Crystal, System, Theory, Remark, Result
"Si-O hydrolysis aided by F⁻ (aqueous, SiO₂ modeled as the cluster Si(OH)₃-OSi(OH)₃)", "1 M etchant, 3 more waters treated explicitly, associative channel", ωB97M-V/SMD//B3LYP-D4, this method missed its lab check; the change with temperature is unreliable, "Gibbs energy barrier at 80 °C (largest rise from the reactants or any minimum reached first) 71.8 kJ/mol; log10 of the Eyring rate per bond in s⁻¹ (80 °C, 1 mol/L of etchant) 2.3"
oxidation by aqueous H₂O₂ of the Ge–H bond in SiGe modeled as a Ge(GeH₃)₂(SiH₃)–H cluster, "3 additional explicit water molecules, 1 M etchant, single-step oxidation", ωB97M-V/SMD//B3LYP-D4, "this method missed its lab check; the change with temperature is unreliable; B3LYP-D4 and ωB97M-V disagree, so the saddle may be misplaced; probably too high, as this functional overestimates saddles with a long O-O bond; ωB97M-V's barriers for Ge and SiGe are far above those from measured etch rates", "Gibbs energy barrier at 80 °C (largest rise from the reactants or any minimum reached first) 166.3 kJ/mol; log10 of the Eyring rate per bond in s⁻¹ (80 °C, 1 mol/L of etchant) -11.7"
H₂O₂-induced Ge–Si bond oxidation in aqueous medium for a cluster mimicking SiGe beneath a native oxide film (Ge(OSiH₃)(SiH₃)₂-SiH₃), "microsolvated by 3 additional H2O, c(etchant) = 1 mol/L, oxidation in multiple steps", ωB97M-V/SMD//B3LYP-D4, this method missed its lab check; the change with temperature is unreliable; ωB97M-V's barriers for Ge and SiGe are far above those from measured etch rates, "Gibbs energy barrier at 80 °C (largest rise from the reactants or any minimum reached first) 112.3 kJ/mol; log10 of the Eyring rate per bond in s⁻¹ (80 °C, 1 mol/L of etchant) -3.7"
"aqueous oxidation of the Si-Ge bond of SiH-Ge at a corner of a ten-atom cage cut from silicon and capped with H, as on a (111) face, with Si elsewhere (a cluster model of SiGe) by HO2⁻", "microsolvated by 3 additional H2O, c(etchant) = 1 mol/L, oxidation in multiple steps", ωB97M-V/SMD//B3LYP-D4, this method missed its lab check; the change with temperature is unreliable; ωB97M-V's barriers for Ge and SiGe are far above those from measured etch rates, "Gibbs energy barrier at 80 °C (largest rise from the reactants or any minimum reached first) 70.9 kJ/mol; log10 of the Eyring rate per bond in s⁻¹ (80 °C, 1 mol/L of etchant) 2.4"
aqueous cleavage of the Si-Si bond of Si(BH3⁻)(SiH3)(OH)-SiH3 (a cluster model of silicon with boron) by water, "+3 explicit H2O, pure H2O, direct, no adduct", ωB97M-V/SMD//B3LYP-D4, this method missed its lab check; the change with temperature is unreliable, "Gibbs energy barrier at 80 °C (largest rise from the reactants or any minimum reached first) 119.1 kJ/mol; log10 of the Eyring rate per bond in s⁻¹ (80 °C, in pure water) -4.7; Gibbs energy barrier at 160 °C (largest rise from the reactants or any minimum reached first) 132.1 kJ/mol; log10 of the Eyring rate per bond in s⁻¹ (160 °C, in pure water) -3.0"
aqueous Si–H oxidation of SiHF₂-H with HO₂⁻ as the oxidizing agent, "microsolvated by 3 additional H2O, c(etchant) = 1 mol/L, oxidation in multiple steps", ωB97M-V/SMD//B3LYP-D4, "this method missed its lab check; the change with temperature is unreliable; probably too high, as this functional overestimates saddles with a long O-O bond", "Gibbs energy barrier at 80 °C (largest rise from the reactants or any minimum reached first) 82.5 kJ/mol; log10 of the Eyring rate per bond in s⁻¹ (80 °C, 1 mol/L of etchant) 0.7"
aqueous cleavage of the Si-Ge bond of Si(OSiH3)(GeH3)2-GeH3 (a cluster model of SiGe under its native oxide) by HF, "1 M etchant, 3 more waters treated explicitly, associative channel", ωB97M-V/SMD//B3LYP-D4, this method missed its lab check; the change with temperature is unreliable; ωB97M-V's barriers for Ge and SiGe are far above those from measured etch rates, "Gibbs energy barrier at 80 °C (largest rise from the reactants or any minimum reached first) 85.2 kJ/mol; log10 of the Eyring rate per bond in s⁻¹ (80 °C, 1 mol/L of etchant) 0.3"
"Si(NH₂)₃–CH₂SiH₃ + H₃O⁺(aq) (Si–C acid hydrolysis, SiCN cluster model)", "1 M etchant, 3 more waters treated explicitly, associative channel", ωB97M-V/SMD//B3LYP-D4, "this method missed its lab check; the change with temperature is unreliable; probably overstates the barrier, as another protonated group would leave first", "Gibbs energy barrier at 80 °C (largest rise from the reactants or any minimum reached first) 143.1 kJ/mol; log10 of the Eyring rate per bond in s⁻¹ (80 °C, 1 mol/L of etchant) -8.3; Gibbs energy barrier at 160 °C (largest rise from the reactants or any minimum reached first) 144.1 kJ/mol; log10 of the Eyring rate per bond in s⁻¹ (160 °C, 1 mol/L of etchant) -4.4"